DFT results

With r²SCAN, we obtain for the thallium copper sulfide TlCu2S2 (I4/mmm, tetragonal) a lattice constant a of 3.763 Å and a lattice constant c of 13.601 Å. Measurements on it find a = 3.777, c = 13.379 Å. Calculations on surface decomposition of AlF3* to AlF2* + F* on the Al termination of Al3Ti(110) with RPBE//rev-vdW-DF2 yield an activation barrier from the adsorbed reactant of 0.63 eV and an energy of the transition state relative to the gas-phase reactant of -0.95 eV. Calculations on the gas-phase dissociative ionization e⁻ + Os(OH)2 → Os(OH) + OH⁺ + 2 e⁻ with ωB97M-V//ωB97X-D3(BJ) (remark: not checked against measurements; a ground state's spin is unsure) yield a thermochemical threshold energy at 0 K of 17.32 eV. With scalar-relativistic PBE0, we obtain for an isolated neutral Be–Al atom pair (lowest state found, referenced to the free atoms) (remark: not checked against measurements) an interaction energy (0.6 Å apart) of 107.4 eV, an interaction energy (0.7 Å apart) of 66.89 eV, an interaction energy (0.8 Å apart) of 44.25 eV, an interaction energy (0.9 Å apart) of 30.83 eV, an interaction energy (1 Å apart) of 22.33 eV and an interaction energy (1.1 Å apart) of 16.35 eV. Calculations on an isolated neutral Ag–Sn atom pair (energies in the center-of-mass system, collision at zero impact parameter, lowest state found) with scalar-relativistic r²SCAN (remark: not checked against measurements) yield a distance of closest approach (at 1000 eV) of 0.716 Å and a distance of closest approach (at 3000 eV) of 0.518 Å. Calculations on the B_Ge–Sn_Ge complex in alpha-germanium (at the measured lattice, charge -1, C3v symmetry, local vibrational mode: the 2nd highest of 2, mainly a stretch of Sn-B) with RPBE yield a harmonic wavenumber (64-site cell, one k-point) of 512 cm-1. With r²SCAN, we obtain for an O atom (bonded to 3 In; 2.54 Å from the defect) at interstitial H (charge -1; as H on metal; nearest metals Ga at 1.8 Å, In at 2.0 Å, In at 2.7 Å, In at 3.0 Å and Ga at 3.0 Å) in a-InGaZnO (In:Ga:Zn = 2:2:1) (remark: not checked against measurements; a learned potential made the glass; usually not the lowest form at this charge; without the cell's charged background, about 0.2 eV higher per unit of positive charge; with the core hole its sign may differ) an initial-state O 1s binding-energy shift (relative to its element's mean in the defect-free film) of -0.02 eV and an initial-state O 1s binding-energy shift (relative to the same atom without the defect) of -0.12 eV. Calculations on one Cl2 molecule in densified SiO2 glass (at the minimum-energy site of one simulation cell, centre 2.53 Å from the closest atom of the guest-free glass, closest contact Cl···O = 2.89 Å) with PBE0-D3(BJ) on r²SCAN+rVV10 geometries (remark: not checked against measurements; the glass is a bond-switching model; for the intact gas, which may also react with the glass) yield a solution energy (from the free gas, negative if bound) of -0.16 eV. Calculations on the decomposition of surface-bound CH3OH to surface-bound CH3 and OH on silicon-terminated NiSi2(111) with harmonic transition-state theory on r²SCAN+rVV10//rev-vdW-DF2 (remark: the same calculation in rev-vdW-DF2 missed its lab check on barriers) yield a log10 of the forward rate constant in s⁻¹ (200 °C) of 6.1, a log10 of the forward rate constant in s⁻¹ (300 °C) of 7.5, a log10 of the forward rate constant in s⁻¹ (400 °C) of 8.5, a log10 of the backward rate constant in s⁻¹ (300 °C, per site at unit coverages) of -13.8 and a log10 of the reaction probability per collision from the gas (300 °C) of -3.8. Calculations on the aqueous-phase attack of H2O on the oxide of SiGe (modeled by the Ge(OH)3-OSi(OH)3 cluster) with rupture of the Ge–O bond (in neat water with 3 additional explicit waters, associative route) with ωB97M-V/SMD//B3LYP-D4 (remark: this method missed its lab check) yield a gas-phase electronic part of the Gibbs energy barrier at 25 °C of -27.5 kJ/mol, a continuum solvation part of the Gibbs energy barrier at 25 °C of 2.4 kJ/mol, a zero-point part of the Gibbs energy barrier at 25 °C of 18.0 kJ/mol, a thermal enthalpy part of the Gibbs energy barrier at 25 °C of -8.3 kJ/mol and an entropic (-TΔS) part of the Gibbs energy barrier at 25 °C of 65.4 kJ/mol. With ωB97M-V/SMD//B3LYP-D4, we obtain for the second intermediate in the aqueous cleavage of the Si-O bond of Si(OH)-O at a corner of the prism Si6O9, on the edge between its two triangles, whose other corners bear H (a cluster model of SiO2) by water (3 further explicit waters, in pure water, associative path; at this point: adduct) a Si-O Wiberg bond order (bond to the leaving group) of 0.62, an intrinsic atomic orbital charge on the central Si of 1.86 e and an intrinsic atomic orbital charge on the leaving O of -1.01 e. With transition-state theory on rev-vdW-DF2//r²SCAN+rVV10, we obtain for the reaction MeSH → CH3S* + H* (MeSH = methanethiol) on bare Ru(0001) (1.01 nm² cell, gas at 10 Pa) (remark: this method missed its lab check on sticking probabilities; with estimated vibrations) a log10 of the net rate per site in s⁻¹, ignoring competing reactions (150 °C) of 4.6, a log10 of the net rate per site in s⁻¹, ignoring competing reactions (250 °C) of 4.5, a log10 of the net rate per site in s⁻¹, ignoring competing reactions (350 °C) of 4.5 and a log10 of the net rate per site in s⁻¹, ignoring competing reactions (450 °C) of 4.5. Calculations on tetragonal (P42/nmc) ZrO2 with Ce on 6.25% of the cation sites (clamped to the polar phase's (001) plane at 0% biaxial strain, in its own lowest orientation, one quasi-random Zr30Ce2O64 cell) with GGA-PBEsol (remark: the same calculation in r2SCAN+rVV10 missed its lab check) yield an energy relative to the polar Pca21 film of 21.6 meV per formula unit. Calculations on CrB-type ZrAl (Cmcm) (r2SCAN structure, axes a < c < b) with HSE yield a mean Fermi velocity of 6.37 ×10⁵ m/s. With HSE, we obtain for a Si3≡C• dangling bond near the Al2O3/4H-SiC(0001) interface (1.0 Å into the 4H-SiC from interface 2, the C face, (000-1), of 4H-SiC against Al2O3, total charge 0, reaction: among the atoms of C• + H2, a step that breaks C-H and Al-H and forms C-H, Al-H and Al-H) (remark: one path at one site in one model; the dangling bond's spin starts on another atom; an end point may not be fully relaxed; this method missed its lab check) an energy of the final state relative to the neutral dangling bond alone and H2 in the gas of 0.76 eV and a reaction energy from separated reactants to separated products of 0.32 eV. Calculations on a free-standing rutile (P42/mnm) GeO2(101) slab with 6 cation layers (uncapped, biaxial strain: +2%) with PBEsol on r²SCAN+rVV10 geometries (remark: not checked against measurements) yield a surface energy (mean of both faces, relative to the equally strained crystal) of 1.39 J/m², an energy relative to the bulk rutile (P42/mnm) phase without strain of 362.0 meV per cation, an energy of the equally strained crystal that it was cut from relative to the bulk rutile (P42/mnm) phase without strain of 13.1 meV per cation and a magnitude of the difference between its faces' vacuum levels of 0.00 eV. With r²SCAN+rVV10, we obtain for polar orthorhombic Hf0.5Zr0.5O2 (space group Pca2₁) ((011) film, biaxial strain ε = +1%, one quasi-random cation arrangement in a Hf16Zr16O64 cell) (remark: not checked against measurements) a mean static permittivity (at fixed strain) of 23.9, a static permittivity normal to the film (at fixed strain) of 25.0, a mean optical permittivity of 4.89, a static permittivity along the long axis a (at fixed strain) of 20.8, a static permittivity along b (at fixed strain) of 25.7 and a static permittivity along the polar axis c (at fixed strain) of 25.1. With PW6B95-D3(BJ)//ωB97X-D3(BJ), we obtain for the gas-phase protolysis Al(CH3CH(CH3)O)(CH3)2 + HI → Al(CH3)2I + CH3CH(CH3)OH a reaction enthalpy at 298 K of -16.3 kJ/mol. Calculations on the Mn(CO)5 + I⁺ + 2e⁻ channel in the electron ionization of gas-phase MnI(CO)5 with PBE0-D3(BJ)//ωB97X-D3(BJ) (remark: not checked against measurements; includes a large, rough spin-orbit shift) yield a thermochemical threshold energy at 0 K of 12.61 eV. Calculations on a near-interface N dangling bond back-bonded to three Ga for SiO2 on polar GaN faces (1.0 Å into the GaN from interface 2, the N face, (000-1), of GaN against SiO2, total charge 0, reaction: among the atoms of N-H + H′2, a step that breaks H-H and forms N-H and Si-H) with RPBE + transition-state theory with a kT/h prefactor (remark: one path at one site in one model; a more direct path may be much lower; not checked against measurements) yield a log10 of the zero-point-corrected forward rate per second (at 125 °C) of 1.6, a log10 of the zero-point-corrected forward rate per second (at 400 °C) of 6.5, a log10 of the zero-point-corrected reverse rate per second (at 125 °C) of 6.2 and a log10 of the zero-point-corrected reverse rate per second (at 400 °C) of 9.2. With r²SCAN with a full core hole, we obtain for an O atom (neighbours Zn at 2.00 Å (which has 4 O), In at 2.17 Å (6 O), In at 2.17 Å (5 O), In at 2.20 Å (5 O); 2.75 Å from the defect) at an O vacancy (charge +2; the missing O was bonded to 3 In and 1 Zn; nearest metals In at 2.3 Å, In at 2.3 Å, Zn at 2.6 Å, In at 2.6 Å and In at 3.7 Å) in amorphous In-Ga-Zn oxide (In:Ga:Zn = 5:1:3) (1 eV broadening, energy scale calibrated to ZnO's measured peak) (remark: not checked against measurements; a learned potential made the glass) a peak cross-section of the O K-edge absorption (1st of 4 peaks) of 0.69 Mb, a peak cross-section of the O K-edge absorption (2nd of 4 peaks) of 0.64 Mb, a peak cross-section of the O K-edge absorption (3rd of 4 peaks) of 0.85 Mb and a peak cross-section of the O K-edge absorption (4th of 4 peaks) of 0.58 Mb. Calculations on a Ga atom (bonded to 4 O; 3.57 Å from the defect) at an O vacancy (charge 0; the missing O was bonded to 2 In and 1 Ga; nearest metals In at 1.6 Å, In at 1.8 Å, Ga at 2.2 Å, Ga at 3.6 Å and Ga at 3.7 Å) in amorphous oxide of In and Ga in the atomic ratio 1:1 with r²SCAN (remark: such values missed their lab check; a learned potential made the glass) yield a quadrupole coupling C_Q of ⁷¹Ga of 8.0 MHz and a field-gradient asymmetry η of 0.51. Calculations on a V_N center in β-trisilicon tetranitride (charge +2, spin 1/2, on the N site with 3 Si at a mean 1.73 Å, about Cs symmetry, nucleus: N with 3 Si at 1.68 to 1.76 Å, 3.79 Å from the atom with the most spin, mean of 2 alike) with HSE (remark: this charge is never the stable one) yield a principal ¹⁴N hyperfine value (smallest in size) of 2.91 MHz, a principal ¹⁴N hyperfine value (middle in size) of 2.96 MHz, a principal ¹⁴N hyperfine value (largest in size) of 6.32 MHz and a core-polarization part of the isotropic ¹⁴N hyperfine coupling of -0.93 MHz. With ωB97M-V//ωB97X-D3(BJ), we obtain for the gas-phase reaction e + SiH2(NiPr2) → NiPr2⁺ + SiH2⁻ + e (ion-pair formation, rearranged cation) (remark: not checked against measurements) a thermochemical threshold energy at 0 K of 6.92 eV. With r²SCAN + dilute-defect thermodynamics, we obtain for an Al_Cu center in copper dialuminide (I4/mcm, tetragonal) (remark: not checked against measurements) an effective (Arrhenius) formation energy at 300 °C (stoichiometric crystal) of 0.68 eV, an effective (Arrhenius) formation energy at 300 °C (0.2 at.% excess Al) of 0.00 eV and an effective (Arrhenius) formation energy at 300 °C (0.2 at.% excess Cu) of 1.36 eV. With DD-PBE0 on r²SCAN geometries, we obtain for an additional Zn atom in porous low-k organosilicate (SiCOH) containing two CH3 groups for every three Si (in the 0 charge state, mean over the most stable site of each cell) (remark: not checked against measurements; the glass is a bond-switching model) a solution energy (against a free Zn atom) of 0.02 eV. With HSE06 on r²SCAN+rVV10 geometries, we obtain for Hf0.5Zr0.5O2:Ti (Pca2₁, Ti on 6.25% of cation sites) ((001)-oriented film at 0% biaxial strain, single Hf15Zr15Ti2O64 special quasirandom structure, lowest unconstrained polarization-switching path found for 32 formula units) a calculated band gap (at the transition state) of 4.69 eV. With LDA on r²SCAN+rVV10 geometries, we obtain for an orthorhombic (Pca2_1) HfO2(001) ferroelectric capacitor with Zr-terminated ZrN(111) electrodes at zero bias (8 cation layers, rock-salt ZrN strained to match the film, abrupt interfaces, single domain, polarization referenced to cubic fluorite) (remark: the same calculation in HSE06 missed its lab check; the electrode is strained by up to 6.9%) an electron barrier (interface that the polarization points away from) of 0.93 eV, an electron barrier (interface that the polarization points toward) of 0.55 eV, a hole barrier (interface that the polarization points away from) of 3.33 eV and a hole barrier (interface that the polarization points toward) of 3.72 eV. Calculations on tetrakis(dimethylamido)hafnium adsorbed on a full inhibitor layer of acetylacetone (enol) (bound by Hacac + OH* → C5H7O2* + H2O; 3.6 per nm²), less one molecule per cell, on amorphous Al2O3 with 7.2 OH/nm² (in-plane cell area 1.11 nm², pressure of the gas 10 Pa) with transition-state theory on ωB97M-V//r²SCAN+rVV10 (remark: not checked against measurements; one patch of a glass that a learned potential made; the slab has a lower form; with estimated vibrations) yield a log10 of the equilibrium fractional coverage by the intact molecule, ignoring reactions (250 °C) of -6.8. With rev-vdW-DF2, we obtain for the dissociation of adsorbed Mo(NH3)(CO)3 into adsorbed Mo(NH2)(CO)3 and H on Mo/N-terminated β-Mo2N(001) a N-H distance in the transition state (breaking bond) of 1.38 Å, a magnitude of the transition state's imaginary frequency (rigid slab) of 1268 cm-1, a net Bader charge on the adsorbate in the transition state of -1.92 e and a zero-point correction to the forward barrier of -0.20 eV. With ωB97X-D3(BJ), we obtain for the transition state of the gas-phase silylation MoCp(CO)2(NO) + SiH4 → Mo(SiH3)(CO)2(NO) + CpH (singlet path) a magnitude of the imaginary frequency of 199 cm-1, a Mo-H distance (additional bond between the two reactants) of 2.05 Å, a Mo-H Mayer bond order (additional bond between the two reactants) of 0.17, a total Hirshfeld charge on the first reactant's atoms of 0.10 e and a magnitude of the net spin population on the first reactant's atoms of 0.02. Calculations on a W_Hf center in monoclinic hafnium dioxide (net spin moment: 2 μB for charge -2, 1 μB for charge -3, metastable defect configuration for charge -3) with DD-r²SCAN (remark: one charge is never the lowest (negative U); the same atoms are lower as another defect; from an extrapolated curve; such values missed their lab check) yield a relaxation energy (charge -3, from the geometry of charge -2) of 0.96 eV and a Huang Rhys factor (charge -3, from the geometry of charge -2) of 34.